ScAu (space group Pnma) by DFT-r2SCAN => average partial charge on scandium by Bader partitioning 1.66 e, average partial charge on gold by Bader partitioning -1.66 e
CaIrGe₂ (space group Cmcm) by DFT-r2SCAN => average partial charge on calcium by Bader partitioning 1.39 e, average partial charge on iridium by Bader partitioning -1.30 e, average partial charge on germanium by Bader partitioning -0.05 e